amorphous InGaZnO4 (a-InGaZnO4), In atom (neighbours O at 2.05, 2.06, 2.06 and 2.07 Å; H at 1.98 Å; nearest metal Zn at 2.98 Å; 1.98 Å from the defect) at interstitial H (charge 0; as H on metal; nearest metals Zn at 1.6 Å, In at 2.0 Å, Zn at 2.5 Å, Zn at 2.7 Å and Ga at 3.0 Å) / HSE06 on r2SCAN geometries (remark: a learned potential made the glass; the structure isn't a minimum in HSE06; this method's Ga and In couplings were 30 to 70% too small in two measured radicals; the isotropic part lacks core polarization; this form is never the stable one in HSE06) / isotropic hyperfine interaction with the indium-115 nucleus: -294 MHz / smallest-magnitude eigenvalue of the In-115 hyperfine matrix: -267 MHz / A_mid(¹¹⁵In) (hyperfine principal value of intermediate magnitude): -301 MHz / ¹¹⁵In A-tensor principal value (largest by absolute value): -313 MHz